Simulation summary

Within DFT (r2SCAN), NbAl<sub>4</sub>HfC<sub>6</sub> in C2/m (remark: doubtful: it includes the strain energy of another functional's geometry) is found to have a ΔE<sub>mix</sub> vs. C2/m Hf<sub>5</sub>NbC<sub>6</sub> and C2/m Al<sub>5</sub>NbC<sub>6</sub> of 75.89 meV per atom.